Calculated properties

Task: estimate the HSE06 on r2SCAN geometries result for an O atom (bonded to 2 In and 2 Ga at 1.91 to 2.42 Å) in amorphous InGaZnO$_{4}$ quenched at 3 K/ps (defect-free, quenched sample 3) (remark: such values missed their lab check; a learned potential made the glass).
Answer: nuclear quadrupole coupling constant C_Q of ¹⁷O -4.08 MHz

Task: estimate the HSE06 on r2SCAN geometries result for an O atom (bonded to 4 In; 3.08 Å from the defect) at an O vacancy (charge +2; the missing O was bonded to 3 In; nearest metals In at 2.2 Å, In at 2.4 Å, In at 2.6 Å, In at 3.2 Å and Zn at 3.3 Å) in amorphous In-Zn oxide (In:Zn = 2:1) (remark: such values missed their lab check; a learned potential made the glass).
Answer: nuclear quadrupole coupling constant C_Q of ¹⁷O -2.89 MHz

Task: estimate the DFT (r2SCAN) result for an O atom (bonded to 3 In; 3.02 Å from the defect) at interstitial H (charge -1; as a hydroxyl; nearest metals In at 2.4 Å, Zn at 2.5 Å, In at 2.5 Å, In at 2.8 Å and In at 2.9 Å) in amorphous InGaZnO_x (In/Ga/Zn molar ratio 4/1/1) (remark: such values missed their lab check; a learned potential made the glass; metals trap two of the electrons, and in HSE06 such forms are almost never as stable as charge +1; includes a lasting rearrangement of the glass).
Answer: nuclear quadrupole coupling constant C_Q of ¹⁷O 3.20 MHz and EFG tensor asymmetry 0.72

Task: estimate the LAK on r2SCAN geometries result for an O atom (bonded to 3 Ga at 1.86 to 1.92 Å) in amorphous InGaZnO_x (In/Ga/Zn molar ratio 2/3/1) (defect-free, quenched sample 1) (remark: such values missed their lab check; a learned potential made the glass).
Answer: nuclear quadrupole coupling constant C_Q of ¹⁷O 6.36 MHz